Relaxed structures from a DFT study of Mg on Ga's site at the P core of the 30° Shockley partial in GaP (F-43m)

They can include metastable forms and reference structures, such as a clean host or a free molecule. Learned potentials proposed many of the starting structures, and made any amorphous part.

The defect in the dipole's cell (Ga287MgP288, charge +1), relaxed in r2SCAN:
576
Lattice="20.6184 -18.908 0.9328 19.5518 18.908 -0.8187 0 0 15.4207" pbc="T T T"
P 12.015 9.037 -0.338
Ga 27.62 9.832 -0.28
P 16.535 5.896 -0.173
Ga 25.432 6.685 -0.185
P 18.737 9.032 -0.159
P 25.41 9.034 -0.199
Ga 14.256 9.819 -0.227
Ga 20.962 9.813 -0.151
P 14.281 12.191 -0.21
P 21.068 2.743 -0.058
Ga 16.598 3.54 -0.107
Ga 23.276 3.535 -0.075
P 23.221 5.89 -0.138
Ga 18.762 6.674 -0.141
P 20.961 12.168 -0.124
Ga 16.525 12.968 -0.137
Ga 23.181 12.952 -0.15
P 16.584 15.332 -0.062
P 23.198 15.298 -0.084
Ga 14.647 0.398 0.038
Ga 18.831 16.133 -0.032
P 12.505 -0.44 0.106
Ga 21.184 0.387 0.055
Ga 12.491 -2.804 0.261
Ga 25.813 -2.762 0.257
P 28.164 -6.682 0.401
Ga 10.318 -6.065 0.431
P 10.352 -3.762 0.426
P 30.424 -3.471 0.422
Ga 30.403 -5.865 0.496
P 8.07 -6.74 0.565
Ga 5.849 -2.811 0.646
Ga 32.693 -2.71 0.813
P 5.894 -0.487 0.756
Ga 3.785 0.389 0.9
P 39.615 -0.405 1.04
Ga 37.418 0.403 1.091
P 32.842 -0.351 1.183
P 4.087 2.748 1.166
Ga 6.369 3.531 1.28
P 6.389 5.904 1.329
Ga 33.163 3.624 1.435
P 9.263 -0.609 1.501
P 33.204 5.965 1.471
Ga 8.644 6.655 1.51
P 10.988 2.692 1.641
P 30.953 2.896 1.621
Ga 28.747 6.752 1.626
P 28.743 9.088 1.632
Ga 10.895 9.849 1.565
Ga 13.206 3.526 1.735
P 13.166 5.892 1.664
P 26.555 5.912 1.735
Ga 15.4 6.675 1.738
P 15.386 9.04 1.713
Ga 24.299 9.823 1.738
P 17.726 2.748 1.846
Ga 26.594 3.557 1.808
P 19.885 5.89 1.797
Ga 22.105 6.676 1.79
P 22.08 9.033 1.774
Ga 17.621 9.82 1.765
P 17.635 12.183 1.793
P 24.297 12.175 1.761
Ga 19.867 12.97 1.813
P 28.879 -0.396 1.934
P 24.398 2.749 1.858
Ga 19.945 3.533 1.86
P 19.916 15.331 1.887
Ga 22.149 16.133 1.874
P 15.657 -0.396 2.03
P 22.313 -0.406 1.994
Ga 11.319 0.351 1.952
Ga 17.866 0.393 1.997
Ga 24.511 0.392 1.978
P 18.011 -16.14 2.107
Ga 20.245 -15.346 2.084
P 20.232 -3.545 2.112
Ga 15.776 -2.754 2.128
Ga 22.451 -2.763 2.122
P 20.301 -12.984 2.162
Ga 15.872 -12.171 2.216
Ga 22.539 -12.204 2.181
P 15.871 -9.819 2.238
P 22.552 -9.839 2.206
Ga 18.094 -9.04 2.201
P 18.068 -6.683 2.184
P 24.776 -6.694 2.229
Ga 20.291 -5.903 2.175
P 13.571 -3.555 2.21
P 26.967 -3.545 2.217
Ga 30.929 0.635 2.235
Ga 24.788 -9.059 2.255
Ga 13.612 -5.911 2.254
Ga 27.01 -5.911 2.301
Ga 9.192 -2.862 2.256
Ga 29.193 -2.725 2.265
P 29.281 -9.868 2.399
Ga 11.419 -9.061 2.366
P 11.404 -6.718 2.387
P 31.534 -6.674 2.452
Ga 6.958 -5.931 2.506
Ga 33.785 -5.919 2.642
P 6.966 -3.586 2.552
P 33.839 -3.551 2.715
Mg 7.233 0.394 2.66
Ga 36.106 -2.779 2.808
P 2.737 -0.408 2.85
Ga 0.545 0.399 2.893
P 36.327 -0.417 3.002
Ga 34.146 0.377 3.077
P 7.533 2.801 3.223
P 34.253 2.761 3.306
Ga 32.099 6.738 3.417
Ga 9.775 3.488 3.485
P 9.8 5.87 3.468
P 29.862 6.028 3.541
P 12.025 9.055 3.517
Ga 29.88 3.711 3.558
Ga 12.025 6.679 3.566
Ga 14.264 9.828 3.629
Ga 27.628 9.85 3.576
P 14.284 12.195 3.646
P 14.349 2.744 3.706
P 27.728 2.764 3.716
P 16.527 5.89 3.684
P 23.228 5.895 3.718
Ga 18.757 6.673 3.716
Ga 25.439 6.694 3.667
P 18.738 9.034 3.697
P 25.416 9.046 3.656
Ga 20.965 9.82 3.704
P 20.974 12.18 3.732
Ga 16.525 12.969 3.723
Ga 23.2 12.971 3.705
P 21.075 2.746 3.799
Ga 16.583 3.529 3.753
Ga 23.282 3.538 3.778
P 16.579 15.331 3.802
P 23.244 15.327 3.776
Ga 18.821 16.131 3.828
P 19.009 -0.401 3.921
P 25.61 -0.406 3.932
Ga 14.468 0.393 3.926
Ga 21.21 0.39 3.914
Ga 27.797 0.386 3.874
P 21.341 -16.142 4.003
Ga 23.592 -15.357 4.024
Ga 19.115 -2.758 4.031
P 12.227 -0.414 4.021
Ga 16.914 -15.338 4.05
P 16.969 -12.977 4.123
P 23.65 -12.989 4.109
Ga 19.196 -12.191 4.096
P 19.204 -9.83 4.125
Ga 21.434 -9.051 4.129
P 21.413 -6.689 4.111
Ga 16.956 -5.901 4.113
Ga 23.643 -5.912 4.141
P 23.587 -3.551 4.071
P 16.903 -3.545 4.053
Ga 12.432 -2.765 4.124
Ga 25.811 -2.76 4.109
Ga 25.893 -12.205 4.181
P 25.917 -9.834 4.196
Ga 14.764 -9.04 4.176
P 14.741 -6.69 4.165
P 12.55 -9.834 4.258
Ga 28.161 -9.056 4.3
P 28.171 -6.672 4.251
Ga 10.255 -5.882 4.299
Ga 30.41 -5.846 4.341
P 10.21 -3.495 4.295
P 30.439 -3.45 4.251
P 8.06 -6.711 4.419
Ga 5.915 -2.768 4.553
Ga 32.732 -2.745 4.645
P 6.099 -0.43 4.723
Ga 31.014 0.63 4.732
Ga 3.912 0.388 4.785
P 39.589 -0.408 4.912
P 33.064 -0.413 5.02
Ga 37.405 0.404 4.961
P 4.096 2.762 5.014
Ga 6.359 3.57 5.087
P 6.388 5.93 5.196
Ga 33.197 3.63 5.251
P 33.218 5.969 5.318
P 31.002 2.877 5.424
Ga 8.646 6.663 5.356
Ga 10.895 9.854 5.418
P 10.942 2.684 5.507
P 13.153 5.877 5.522
Ga 28.75 6.753 5.485
P 28.744 9.089 5.491
Ga 13.188 3.505 5.603
Ga 26.6 3.557 5.624
P 26.557 5.913 5.588
Ga 15.391 6.666 5.596
Ga 22.104 6.675 5.643
P 15.382 9.034 5.569
P 22.077 9.03 5.629
Ga 17.618 9.816 5.622
Ga 24.295 9.815 5.593
P 17.635 12.18 5.649
P 24.288 12.165 5.623
P 17.729 2.748 5.698
P 24.404 2.75 5.713
Ga 19.946 3.533 5.712
P 19.884 5.89 5.651
Ga 19.868 12.969 5.667
P 19.916 15.331 5.741
Ga 22.145 16.139 5.719
P 15.672 -0.403 5.826
P 29.084 -0.339 5.773
Ga 17.875 0.393 5.819
Ga 24.521 0.394 5.847
Ga 20.24 -15.34 5.937
P 22.32 -0.403 5.866
P 18.008 -16.137 5.96
P 20.301 -12.979 6.016
Ga 22.537 -12.194 6.033
P 18.071 -6.681 6.044
Ga 20.295 -5.902 6.033
P 13.575 -3.563 6.03
P 20.236 -3.543 5.973
Ga 15.778 -2.759 5.967
Ga 22.457 -2.761 5.98
Ga 11.159 0.37 6.026
Ga 15.883 -12.166 6.064
P 15.877 -9.816 6.095
P 22.556 -9.83 6.06
Ga 18.099 -9.037 6.057
Ga 24.792 -9.049 6.111
P 24.787 -6.682 6.083
Ga 13.617 -5.917 6.092
P 26.996 -3.523 6.062
Ga 29.228 -2.689 6.095
Ga 11.42 -9.063 6.181
P 11.407 -6.72 6.173
Ga 27.024 -5.895 6.151
P 29.283 -9.861 6.254
P 31.532 -6.669 6.303
Ga 6.953 -5.971 6.377
Ga 9.15 -2.877 6.354
Ga 33.786 -5.928 6.502
P 6.948 -3.633 6.452
P 33.839 -3.561 6.577
Ga 36.102 -2.776 6.672
P 2.717 -0.399 6.672
Ga 0.531 0.407 6.734
Ga 7.029 0.394 6.711
P 36.313 -0.411 6.889
Ga 34.145 0.437 6.929
P 7.45 2.729 7.036
P 9.132 -0.587 7.055
P 34.263 2.792 7.154
Ga 29.883 3.636 7.347
P 9.764 5.841 7.324
Ga 32.102 6.75 7.257
Ga 9.744 3.452 7.353
P 29.883 5.974 7.383
Ga 12.005 6.657 7.42
P 12.013 9.039 7.371
Ga 27.623 9.826 7.436
P 16.533 5.896 7.539
Ga 25.434 6.683 7.518
P 25.411 9.033 7.511
Ga 14.257 9.815 7.486
P 14.282 12.186 7.505
P 14.373 2.742 7.558
P 27.72 2.785 7.562
Ga 16.595 3.539 7.605
Ga 23.28 3.536 7.628
P 23.223 5.891 7.573
Ga 18.761 6.676 7.571
P 18.738 9.035 7.553
Ga 20.964 9.819 7.56
P 20.967 12.177 7.589
Ga 16.525 12.966 7.579
Ga 23.189 12.963 7.562
P 23.208 15.32 7.632
Ga 27.894 0.439 7.659
P 21.071 2.744 7.653
P 16.582 15.331 7.66
Ga 18.829 16.132 7.687
P 12.463 -0.442 7.831
P 18.976 -0.398 7.778
P 25.699 -0.396 7.772
Ga 14.62 0.395 7.756
Ga 21.189 0.388 7.771
P 21.338 -16.136 7.855
Ga 16.933 -15.329 7.907
Ga 23.588 -15.345 7.867
P 16.89 -3.54 7.908
P 23.607 -3.541 7.925
Ga 19.105 -2.755 7.885
P 16.975 -12.971 7.978
P 23.646 -12.98 7.962
Ga 19.202 -12.187 7.952
Ga 25.888 -12.195 8.041
P 19.211 -9.827 7.98
Ga 14.757 -9.038 8.029
Ga 21.44 -9.046 7.986
P 14.729 -6.685 8.021
P 21.423 -6.684 7.966
Ga 16.948 -5.898 7.967
Ga 23.653 -5.904 7.995
Ga 12.49 -2.807 7.973
Ga 25.837 -2.756 7.955
P 12.533 -9.812 8.107
P 25.914 -9.828 8.057
P 28.167 -6.674 8.107
Ga 10.316 -6.054 8.146
P 10.343 -3.742 8.143
P 30.421 -3.464 8.104
Ga 28.159 -9.058 8.157
Ga 30.405 -5.862 8.197
P 8.073 -6.746 8.277
Ga 5.864 -2.791 8.394
Ga 32.694 -2.78 8.489
P 5.893 -0.419 8.574
Ga 3.746 0.418 8.647
P 32.96 -0.405 8.806
P 39.609 -0.406 8.78
Ga 37.418 0.406 8.827
P 4.057 2.769 8.873
Ga 6.333 3.534 8.95
P 6.383 5.901 9.046
Ga 33.223 3.644 9.103
Ga 30.98 0.643 9.217
P 33.214 5.976 9.165
Ga 8.638 6.649 9.219
P 9.207 -0.604 9.32
P 10.984 2.693 9.339
P 30.994 2.923 9.301
Ga 28.762 6.723 9.328
P 28.752 9.063 9.343
Ga 10.891 9.841 9.275
Ga 13.21 3.523 9.446
P 13.16 5.887 9.373
P 26.56 5.911 9.441
P 15.383 9.037 9.427
Ga 24.297 9.816 9.447
Ga 26.593 3.562 9.484
P 19.883 5.89 9.506
Ga 15.396 6.673 9.451
Ga 22.103 6.676 9.498
P 22.078 9.032 9.484
Ga 17.619 9.818 9.478
P 17.634 12.181 9.507
P 24.294 12.169 9.472
Ga 19.867 12.968 9.527
P 17.725 2.747 9.555
P 24.404 2.748 9.562
Ga 19.944 3.533 9.567
P 19.914 15.329 9.604
Ga 22.145 16.13 9.59
P 15.655 -0.401 9.733
P 22.343 -0.402 9.7
P 28.993 -0.385 9.692
Ga 11.302 0.367 9.691
Ga 17.863 0.392 9.701
Ga 24.552 0.394 9.677
P 18.012 -16.136 9.821
Ga 20.246 -15.339 9.797
P 20.242 -3.542 9.82
Ga 15.78 -2.758 9.836
Ga 22.463 -2.759 9.83
P 20.3 -12.979 9.875
Ga 15.887 -12.165 9.917
Ga 22.537 -12.197 9.893
P 15.876 -9.816 9.945
P 22.555 -9.832 9.919
Ga 18.1 -9.037 9.909
P 18.074 -6.681 9.893
P 24.784 -6.682 9.942
Ga 20.297 -5.9 9.884
P 13.577 -3.563 9.916
P 26.991 -3.531 9.925
Ga 24.79 -9.049 9.972
Ga 13.617 -5.92 9.961
Ga 27.022 -5.905 10.011
Ga 9.189 -2.894 9.998
Ga 29.235 -2.753 9.981
P 29.277 -9.873 10.111
Ga 11.424 -9.072 10.068
P 11.411 -6.73 10.09
P 31.527 -6.679 10.16
Ga 6.959 -5.963 10.215
P 6.975 -3.617 10.264
Ga 33.778 -5.93 10.355
P 33.822 -3.554 10.429
Ga 7.208 0.383 10.357
Ga 36.087 -2.781 10.521
P 2.715 -0.41 10.578
Ga 0.525 0.403 10.626
P 36.252 -0.407 10.721
Ga 34.086 0.456 10.779
P 7.5 2.703 10.867
P 34.249 2.805 11.018
Ga 32.11 6.726 11.121
Ga 9.782 3.432 11.2
P 9.774 5.827 11.178
P 29.88 5.978 11.249
P 12.013 9.035 11.228
Ga 29.848 3.651 11.258
Ga 12.01 6.651 11.277
Ga 14.253 9.819 11.342
Ga 27.634 9.831 11.281
P 14.353 2.739 11.415
P 27.697 2.784 11.429
P 16.527 5.888 11.394
P 23.227 5.894 11.424
Ga 18.757 6.672 11.426
Ga 25.437 6.69 11.373
P 18.739 9.033 11.407
P 25.417 9.041 11.363
Ga 20.966 9.82 11.415
P 14.273 12.193 11.363
P 20.978 12.18 11.442
Ga 16.517 12.967 11.433
Ga 23.205 12.97 11.417
P 21.075 2.745 11.503
Ga 16.586 3.528 11.462
Ga 23.28 3.539 11.482
P 16.564 15.333 11.513
P 23.255 15.331 11.485
Ga 18.808 16.129 11.54
P 19.013 -0.402 11.619
P 25.659 -0.405 11.638
Ga 14.482 0.388 11.632
Ga 21.213 0.39 11.609
Ga 27.834 0.445 11.592
P 21.333 -16.139 11.721
Ga 23.581 -15.349 11.743
Ga 19.117 -2.759 11.737
P 12.247 -0.425 11.724
Ga 16.932 -15.326 11.765
P 16.967 -12.969 11.836
P 23.643 -12.986 11.824
Ga 19.197 -12.186 11.809
P 19.204 -9.826 11.837
Ga 21.435 -9.047 11.842
P 21.416 -6.685 11.823
Ga 16.957 -5.905 11.821
P 16.906 -3.548 11.761
P 23.597 -3.542 11.782
Ga 12.445 -2.778 11.831
Ga 25.828 -2.765 11.821
Ga 25.889 -12.214 11.898
P 25.914 -9.842 11.91
Ga 14.765 -9.048 11.885
P 14.742 -6.697 11.874
Ga 23.647 -5.905 11.853
P 12.55 -9.847 11.964
Ga 28.157 -9.067 12.014
P 28.164 -6.683 11.966
Ga 10.267 -5.912 12.005
P 10.232 -3.531 12.005
P 30.42 -3.48 11.981
P 8.068 -6.733 12.124
Ga 30.404 -5.879 12.06
Ga 5.94 -2.796 12.24
P 6.182 -0.432 12.337
Ga 32.691 -2.774 12.357
Ga 3.937 0.384 12.467
P 39.538 -0.408 12.623
P 32.932 -0.397 12.681
Ga 37.348 0.41 12.681
P 4.095 2.749 12.721
Ga 6.361 3.509 12.807
P 6.396 5.884 12.891
Ga 33.211 3.642 12.988
P 33.209 5.975 13.04
Ga 8.646 6.644 13.072
Ga 10.892 9.841 13.132
Ga 30.956 0.644 13.167
P 10.95 2.666 13.22
P 30.981 2.925 13.185
P 13.151 5.871 13.233
Ga 28.753 6.734 13.195
P 28.746 9.073 13.196
Ga 13.193 3.5 13.312
P 26.552 5.916 13.297
Ga 15.39 6.664 13.306
P 15.38 9.031 13.278
P 22.076 9.027 13.338
Ga 17.617 9.814 13.33
Ga 24.295 9.81 13.302
P 24.289 12.159 13.331
P 17.731 2.747 13.406
P 24.39 2.748 13.418
Ga 19.948 3.533 13.42
Ga 26.577 3.568 13.361
P 19.885 5.889 13.359
Ga 22.104 6.673 13.352
P 17.634 12.178 13.355
Ga 19.867 12.967 13.375
P 19.915 15.328 13.443
Ga 22.146 16.134 13.427
P 15.689 -0.405 13.527
Ga 17.886 0.392 13.52
Ga 24.508 0.393 13.541
P 22.311 -0.405 13.56
P 28.964 -0.395 13.563
P 17.997 -16.136 13.681
Ga 20.236 -15.34 13.657
P 20.294 -12.98 13.73
Ga 20.292 -5.903 13.744
P 13.581 -3.569 13.741
P 20.233 -3.544 13.681
Ga 15.782 -2.762 13.676
Ga 22.453 -2.762 13.689
Ga 11.191 0.348 13.721
Ga 15.881 -12.167 13.782
Ga 22.532 -12.198 13.751
P 15.872 -9.817 13.809
P 22.551 -9.834 13.774
Ga 24.788 -9.055 13.824
Ga 18.096 -9.038 13.77
P 18.068 -6.682 13.755
P 24.78 -6.687 13.796
Ga 13.62 -5.923 13.802
P 26.982 -3.536 13.787
Ga 11.423 -9.079 13.892
P 11.413 -6.739 13.882
Ga 27.017 -5.909 13.87
Ga 29.226 -2.761 13.855
P 29.279 -9.877 13.965
P 31.527 -6.681 14.022
Ga 9.17 -2.911 14.047
Ga 6.956 -5.985 14.075
P 6.96 -3.652 14.143
Ga 33.774 -5.916 14.216
P 33.812 -3.539 14.301
P 2.724 -0.404 14.349
Ga 36.08 -2.774 14.382
Ga 0.535 0.403 14.415
Ga 7.088 0.367 14.392
P 36.224 -0.402 14.595
P 9.19 -0.624 14.69
Ga 34.035 0.443 14.718
P 7.469 2.707 14.758
P 34.237 2.797 14.894
P 9.768 5.833 15.037
Ga 32.092 6.747 14.991
Ga 9.761 3.44 15.074
P 29.868 5.983 15.107
Ga 12.007 6.654 15.134
Ga 29.847 3.648 15.156
P 14.378 2.743 15.269
P 27.688 2.781 15.281
Ga 27.793 0.435 15.447
P 18.973 -0.398 15.486
P 25.62 -0.405 15.478
P 21.345 -16.142 15.564
Ga 23.601 -15.36 15.595
Ga 16.916 -15.333 15.628
P 16.887 -3.54 15.621
P 23.589 -3.549 15.635
Ga 19.102 -2.755 15.595
P 16.965 -12.974 15.696
P 23.649 -12.993 15.67
Ga 19.194 -12.191 15.667
Ga 25.895 -12.217 15.744
P 19.204 -9.831 15.692
Ga 21.434 -9.051 15.698
Ga 14.752 -9.038 15.745
P 14.725 -6.684 15.735
P 21.415 -6.69 15.678
Ga 16.944 -5.898 15.68
Ga 23.643 -5.911 15.708
P 12.529 -9.814 15.826
P 25.915 -9.844 15.759
Ga 28.158 -9.065 15.867
